Compound, Space group, Case, Theory, Result
Co2Si2TiV(100) slab, "Pmn21, no. 31", thickness t = 5.4 Å, r2SCAN, density of states within about 0.2 eV of the Fermi level 0.998 states/eV per atom
CoIr2(0001) slab, "P-3m1, no. 164", thickness t = 12.7 Å, PW91, density of states within about 0.2 eV of the Fermi level 1.298 states/eV per atom; spin polarisation near the Fermi level -14.84 %; largest spin moment on one atom 1.619 μB
C40 NbSi2, -, -, PBEsol, density of states within about 0.2 eV of the Fermi level 0.368 states/eV per atom
Ti2VC2N, I4mm, -, PBEsol, density of states within about 0.2 eV of the Fermi level 0.425 states/eV per atom
MoTe2, "P21/m, no. 11", "free-standing 2D crystal, 2 ML", LDA, density of states within about 0.2 eV of the Fermi level 0.323 states/eV per atom
Ru(111) slab, "Fm-3m, no. 225", thickness t = 10.9 Å, PBE, density of states within about 0.2 eV of the Fermi level 1.304 states/eV per atom
Al9Nb2Ti(100) slab, "C2/m, no. 12", thickness t = 20.4 Å, r2SCAN+rVV10, density of states within about 0.2 eV of the Fermi level 0.397 states/eV per atom
ZrSi2-type HfSi2(001) slab, -, thickness t = 3.7 Å, PBE, density of states within about 0.2 eV of the Fermi level 0.623 states/eV per atom